Within harmonic transition-state theory on optB88-vdW//rev-vdW-DF2, I atom transfer from adsorbed AlI₄ to the Al-terminated Al₃Ta(110) surface, leaving AlI₃* (remark: the same calculation in rev-vdW-DF2 missed its lab check on barriers) is found to have a log10 of the backward rate constant in site⁻¹ s⁻¹ at 300 °C and unit coverages of 5.8.
The reaction O-H* + SiH(NMe2)3 → O-SiH(NMe2)2* + HNMe2 (SiH(NMe2)3 = tris(dimethylamino)silane) at a full inhibitor layer of (dimethylamino)trimethylsilane (bound by SiMe3(NMe2) + H* → SiC3H9* + C2H7N; 2.8 per nm²) on a-SiO₂ (4.1 OH/nm²) (1.45 nm² supercell) was studied in ωB97M-V//r2SCAN+rVV10 (remark: not checked against measurements; one patch of a glass that a learned potential made; the by-product is still bonded; the slab has a lower form), where its reaction energy ΔE_r from isolated reactants to the intermediate before by-product release equals 1.06 eV.
CN-covered Si-terminated CoSi₂(111) (surface cell area 1.12 nm²) was studied in rev-vdW-DF2 (remark: not checked against measurements; the surface itself rearranges; at best metastable in rev-vdW-DF2; lies above a mixture of thinner and denser layers in rev-vdW-DF2), where its mean formation energy per adsorbate at 12.6 per nm², referenced to CH₄(g), NH₃(g) and H₂(g) equals 3.17 eV.
Within r2SCAN ΔSCF, a Cl dopant on an O site in beta-Ga₂O₃ (charge +1, on the O site with 3 Ga at 1.84 to 1.94 Å, atom: Ga with 3 O at 1.80 to 1.81 Å and 1 Cl at 2.27 Å, 2.3 Å from the defect) (remark: such values missed their lab check, which had only other elements) is found to have a Ga 2p XPS chemical shift vs. the equivalent site in the defect-free crystal of 0.97 eV, a Ga 2p XPS chemical shift vs. the mean of all gallium sites in the defect-free crystal of 1.01 eV, a Ga 2p BE shift due to initial-state effects, relative to the same lattice site in the pristine bulk of 1.11 eV and a core-hole screening component of the gallium 2p XPS chemical shift vs. the same crystallographic site in the defect-free crystal of -0.14 eV.
Within r2SCAN+rVV10, one Bi atom on free-standing graphene with a six-atom hole (one ring) (remark: this method missed its lab check) is found to have an adsorption energy at the most stable site, relative to the isolated atom (positive = bound) of 5.35 eV, an E_f at the lowest-energy site (μ_Bi = bulk Bi) of -2.80 eV and an energy of the most strongly bound site measured from the adatom state on the pristine sheet of -5.17 eV.
Co(tmeda)(C2H4) adsorbed on Co(0001) (tmeda: tetramethylethylenediamine) was studied in rev-vdW-DF2, where its net Bader charge of the adsorbate equals 0.00 e, its work function change upon adsorption at one adsorbate per 1.33 nm² equals -1.93 eV and its largest harmonic frequency of the adsorbed species equals 3058 1/cm.
TiO₂ (rutile phase, 8-f.u. supercell, 1 Ti replaced with Si) ((110) film coherently strained to IrO₂, space group Cm, axes of the ideal rutile cell with a ≤ b) was studied in PBEsol on r2SCAN+rVV10 geometries (remark: not checked against measurements; for one orientation of the dopants), where its avg. O Born effective charge (BEC, aa component) equals -2.93 e, its mean O BEC along b equals -2.93 e and its mean oxygen Born dynamical charge along c equals -2.92 e.
Within r2SCAN + T-matrix and Boltzmann transport, a Be dopant on an Al site in α-Al₂O₃ (charge state -1, off-center Be, free-carrier scattering neglected, defect concentration 1×10²⁰ cm⁻³, directionally averaged) (remark: this method missed its lab check on dopants that give free carriers; the defect's scattering is probably a little low) is found to have a κ_lat(200 K) of 62.6 W/m-K, a κ_lat(400 K) of 24.5 W/m-K and a κ_lat(600 K) of 16.0 W/m-K.
Within r2SCAN+rVV10, a free-standing (100) film of 2 cation layers cut from polar orthorhombic (Pca21) Hf0.5Zr0.5O2 (polar axis c, Hf and Zr in alternate planes, with 2 × (O replaced by 2 F) on each face per 26 Å² cell) (remark: not checked against measurements) is found to have a surface stress component parallel to the 5.04 Å lattice vector (positive = tensile) of 0.43 N/m, a τ_⊥ (surface stress normal to the 5.04 Å cell edge, tension positive) of -0.42 N/m and an absolute in-plane shear surface stress parallel to the 5.04 Å cell edge of 0.61 N/m.
A Zn atom (bonded to 4 O at 1.95 to 2.05 Å) in a-InGaZnO (In:Ga:Zn = 1:3:2) (defect-free, melt-quenched sample 1) was studied in r2SCAN with semicore states (remark: such values missed their lab check; a learned potential made the glass), where its ⁶⁷Zn NMR quadrupolar coupling parameter C_Q equals 23.0 MHz.
A Mo dopant on a Ti site in rutile TiO₂ (space group P4₂/mnm, tetragonal) was studied in DD-RSH-CAM, where its maximum stable charge state equals 2 e and its lower limit of the stable charge states equals -1 e.
W at an interstitial site in 4H-SiC (4H polytype, charge +1, spin 1/2, about C3v symmetry, nucleus: Si with 4 C at 1.77 to 2.05 Å and 1 W at 2.21 Å, 2.21 Å from the atom with the most spin, mean of 3 alike) was studied in HSE06 hybrid DFT, where its N↑ − N↓ in the atom's Voronoi cell equals 0.020 electrons, its atomic s spin population ρ_s (PAW sphere) equals -0.001 electrons, its p-projected spin magnetization within the atom's PAW sphere equals 0.003 electrons and its d contribution to the site's PAW-sphere spin magnetisation equals 0.004 electrons.
Within r2SCAN meta-GGA, Y on C's site in C (space group Fd-3m) (in its lowest form at each charge) is found to have a relaxation volume in charge state -1 with the Fermi level at the valence band maximum of 17.7 Å³, a ΔV_rel (q = -1, E_F = E_C) of 16.9 Å³, a rate of change of the formation energy with equibiaxial tensile strain in (001), charge -1, Fermi level at the top of the valence band of -891 meV/% and a slope of defect formation energy vs. tensile strain, uniaxial stress along [110], charge -1, Fermi level at the valence band edge of -440 meV/%.
ring fragment cyclo[CH₂CH₂CH₂CHCH] adsorbed on the Al-terminated RuAl(100) facet was studied in r2SCAN+rVV10//rev-vdW-DF2 (remark: the same calculation in rev-vdW-DF2 missed its lab check), where its binding energy to the surface (negative if bound) equals -0.89 eV and its ΔE_f [CH₄(g)/H₂(g) reference] equals 4.53 eV.
Within r2SCAN+rVV10, SiH₂ on the Si(100)-(2×1):Cl surface, one Cl on every dimer atom (coverage 0.85 per nm², reacted: SiH2Cl (with Cl from the surface, on Si)) (remark: not checked against measurements; other products may be lower) is found to have a reactive adsorption energy from the gas (negative if exothermic) of -2.97 eV.
Within ωB97M-V//r2SCAN+rVV10, SiH3(NMe2) adsorbed on a free monolayer of MoS2 (non-dissociative adsorption, θ = 0.72 nm⁻²) (remark: not checked against measurements) is found to have a ΔE_ads (negative means binding) of -0.55 eV.
Within CCSD(T)//PBE0-D3(BJ), the gas-phase reaction Mn(MeCp)(CO)3 → Mn(MeCp)(CO)2 + CO (remark: a ground state's spin is unsure) is found to have a bond dissociation enthalpy at 298 K of 228.8 kJ/mol.
Within r2SCAN+rVV10, rutile TiO2 with 2 Ge for Ti in 8 formula units (one quasi-random cell, stress-free, space group Cm) (remark: not checked against measurements) is found to have a VBM O fraction of 0.99, a Ti character of the CBM of 0.83, an O character of the CBM of 0.09 and a Ge character of the CBM of 0.07.
Within r2SCAN+rVV10//rev-vdW-DF2, the reaction Ru(C2H5)* + H* → Ru* + C2H6* on Ru(10-15) (remark: the same calculation in rev-vdW-DF2 missed its lab check) is found to have an energy barrier measured from the isolated adsorbed reactants of 1.41 eV.
Within LAK on r2SCAN geometries, InGaZnO4 (R3m) with Ge on 11.1% of the Ga sites (1.4×10²¹ cm⁻³) (crystal with Ga and Zn in separate layers, periodic array of neutral dopants, at the undoped r2SCAN lattice, no spin-orbit coupling) (remark: not checked against measurements) is found to have a height of the Fermi level above the conduction band bottom in the undoped crystal with the same free-electron density and a uniform neutralising background of 1.312 eV.
B at an interstitial site in zinc blende ZnSe was studied in DD-RSH-CAM (remark: a lower state may be missing; this method missed its lab check), where its charge-state transition level (3+/+) referenced to the VBM equals 1.18 eV, its charge-state transition level (3+/+) under the CBM equals 1.90 eV, its charge-state transition level (+/0) referenced to the VBM equals 2.37 eV, its charge-state transition level (+/0) under the CBM equals 0.71 eV, its charge-state transition level (0/−) referenced to the VBM equals 2.64 eV and its charge-state transition level (0/−) under the CBM equals 0.45 eV.
Within rev-vdW-DF2, the reaction NH* + O* → OH* + N* on Si-terminated C49-TiSi2(021) (axes a < c < b) (remark: this method missed its lab check; the barrier may be too low, as DFT didn't follow the whole path) is found to have an energy barrier measured from the isolated adsorbed reactants of 1.13 eV.
wurtzite AlN with 25% Mg and 25% Ti on the cation sublattice (zero pressure, one Al₂₄Mg₁₂Ti₁₂N₄₈ SQS, single-domain state) was studied in r2SCAN meta-GGA (remark: not checked against measurements), where its C11 equals 301 GPa, its C12 equals 134 GPa, its C13 equals 121 GPa, its C33 equals 214 GPa and its C44 equals 96 GPa.
The reaction YCl3* → Y vacancy + YCl3(g) at a top Y atom (originally bonded to 8 F) on YF3(010) (1.66 nm² cell) was studied in rev-vdW-DF2//r2SCAN+rVV10 (remark: not checked against measurements), where its desorption energy of the etching product equals 5.39 eV.